Calculated properties

When a Mg-on-Ga substitution (site 2 of 2) in InGa₂N₃ [P6₃mc, hexagonal] (substitution level 1/12) is calculated with r²SCAN, the a is 3.306 Å, the cell parameter along the c axis is 16.29 Å, the average distance from the impurity site to the 4 nearest atoms is 2.091 Å and the change in average atomic volume is 0.485 %.
When cristobalite silicon dioxide [P4₁2₁2, tetragonal] is calculated with LDA, the a is 4.928 Å, the cell parameter along the c axis is 6.837 Å, the density is 2.404 g/cm3, the mean nearest-neighbour (NN) spacing is 1.610 Å and the min. internuclear distance is 1.610 Å. Measurements on it find a = 4.97, c = 6.94 Å (low-cristobalite) and a density of 2.26 g/cm³ (cristobalite, X-ray density, phase in fly ash sintered at 1200 C, X-ray diffraction).